interstitial O at the Σ5 (310)[001] symmetric tilt grain boundary in fcc Cu, one O atom per 0.20 nm² of boundary, pulled along its normal at 0 K with the lateral lattice held, 40-site bicrystal 3.6 Å across at its narrowest with boundaries 12 Å apart, strain counted from the clean bicrystal's length, tension positive
functional: DFT (r2SCAN)
normal stress (at 0% strain): -7.2 GPa
normal stress (at 3% strain): -0.9 GPa
normal stress (at 6% strain): 4.3 GPa
normal stress (at 9% strain): 8.4 GPa
normal stress (at 12% strain): 10.6 GPa